Computed values

Task: estimate the DFT (r2SCAN) result for HfZr2Al [P4/mmm, tetragonal].
Answer: abs(C_Q) for Zr 1.06 MHz, highest ν_NQR(Zr) 0.307 MHz, EFG tensor eigenvalue V_zz for Al -0.18 ×10²¹ V/m², quadrupole asymmetry parameter for aluminum 0.00, abs(C_Q) for Al 0.639 MHz and highest ν_NQR(Al) 0.192 MHz

Task: estimate the DFT (r2SCAN) result for FeAl2B2 [P4/mbm, tetragonal].
Answer: ε_2^inter(3 eV) 18 and ε_2^inter(5 eV) 10